First-principles data

- Ba<sub>3</sub>S<sub>2</sub>Te [P-3m1, trigonal], lattice parameters set to Pb<sub>3</sub>S<sub>2</sub>Te values: GGA-PBEsol lowest optical phonon frequency at Γ (imaginary shown as negative) 89.38 1/cm
- GaMo<sub>6</sub>Pt [Pm-3, cubic]: HSE (remark: doubtful) DOS within ~0.2 eV of E<sub>F</sub> 0.443 states/eV per atom